Computed values

4H-silicon carbide, Cl–F complex (Cl(C)–F(i)), 4H polytype, charge -1, spin 1/2, on the hexagonal site of C, about C1 symmetry, nucleus: Cl with 3 Si at 2.03 to 2.53 Å and 1 F at 2.20 Å, part of the defect, 2.53 Å from the atom with the most spin | r2SCAN on HSE06 geometries | net unpaired spin inside the atomic Voronoi polyhedron: 0.023 electrons
m-hafnium dioxide, La–N complex (La(Hf)–N(O)), charge -1, spin 1/2, on the O site with 4 Hf at a mean 2.20 Å, about C1 symmetry, nucleus: Hf with 6 O at 2.04 to 2.32 Å and 1 N at 2.17 Å, 2.17 Å from the atom with the most spin | r2SCAN on HSE06 geometries (remark: this charge is never the stable one) | net unpaired spin inside the atomic Voronoi polyhedron: -0.004 electrons